We ran PBEsol on Zn3SSeTe (P3m1) (remark: doubtful: the gap is so narrow that the bands may be inverted) and found that its mean electron effective mass is 0.09 m_e. We ran LDA on GaBN2 (P-62m) (at 0.5 GPa) and found that its mean electron effective mass is 0.34 m_e. When In3GaP4 (P-43m) (-2% biaxial strain in the (001) plane) is calculated with GLLB-SC, the mean electron effective mass is 0.10 m_e. When AgCuCl2 (P3m1) (+1.2% biaxial strain in the (0001) plane) is calculated with PBE, the mean electron effective mass is 0.21 m_e. We ran BLYP on SrCaTi2O6 (I-42m) (-3.6% biaxial strain in the (001) plane) (remark: doubtful) and found that its mean electron effective mass is 0.95 m_e. When Na2La2Si3O10 (I4/mmm) (-1.6% biaxial strain in the (001) plane) is calculated with PBEsol, the mean electron effective mass is 1.23 m_e. We ran PBEsol on K2TaNbO6 (P4/mmm) (remark: doubtful) and found that its mean electron effective mass is 0.39 m_e. We ran PBEsol on BaSrTi2O6 (Pm) (+2.4% biaxial strain in the (100) plane) and found that its mean electron effective mass is 0.61 m_e.